[vdW-DF2] Ga4CO4 (Cmc21, orthorhombic): ΔEf = -1.46 eV/atom
[SevenNet-0 (machine-learned potential)] KTaF6 (potassium hexafluorotantalate) (P42/mcm, tetragonal): ΔEf = -3.25 eV/atom
[HSE06] K2OsO2Br4 (I4/mmm, tetragonal): ΔEf = -1.18 eV/atom
[PET-OMat-S (machine-learned potential)] Ta2Nb7 (C2/m, monoclinic): ΔEf = 0.00 eV/atom
[PBEsol] Ta2W2Ti (I4mm, tetragonal): ΔEf = -0.02 eV/atom
[SOGGA] ordered AlP0.6As0.2Sb0.2 (R3m, rhombohedral): ΔEf = -0.32 eV/atom
[PBEsol] Ni2PdIn (P4/mmm, tetragonal): ΔEf = -0.17 eV/atom
[BLYP+D3(BJ)] SrCaNCl (R3m): ΔEf = -2.22 eV/atom